{"compound": "tetragonal CaGeN₂", "space_group": "No. 122", "method": "DFT-HSE06", "calculated energy band gap [eV]": 4.09}
{"compound": "γ-Ge3N4", "space_group": "Fd-3m", "method": "HSE06 with spin-orbit coupling", "calculated energy band gap [eV]": 3.44}
{"compound": "orthorhombic BeIn₂O₄", "space_group": "No. 62", "method": "DFT-HSE06", "calculated energy band gap [eV]": 3.38}
{"compound": "orthorhombic CaPtZn₂", "space_group": "No. 62", "method": "DFT-r2SCAN", "calculated energy band gap [eV]": 0.00}